With GGA-PBEsol, we obtain for the (001) surface of galena (PbS) (Fm-3m) (5.9 Å film) an ionization potential of 4.43 eV. In the lab, PbS (Fm-3m) shows an ionisation energy of 5 eV (photoemission threshold).
Calculations on rutile germanium(IV) oxide(001) (5.8 Å film) with GGA-PBEsol yield an ionization potential of 8.16 eV.